First-principles data

low-cristobalite SiO2(101) with 4.9 single silanol groups per square nanometre, reaction O-Mn(iPr-amd)* + NH3 → O-Mn(NH2)* + HiPr-amd (co-reactant's ligand exchange; following O-H* + Mn(iPr-amd)2 → O-Mn(iPr-amd)* + HiPr-amd; the grafted Mn is bonded to one O and one OH of the surface; iPr-amd = N,N'-diisopropylacetamidinato), 1.63 nm² cell
functional: HSE06-D3(BJ)//r²SCAN+rVV10
remark: not checked against measurements
adsorption energy before reaction (negative if bound): -0.85 eV
reaction energy at the most stable site found, from separated reactants to separated products: 0.95 eV
product-complex energy relative to the separated reactants (products adsorbed, not yet desorbed): 0.05 eV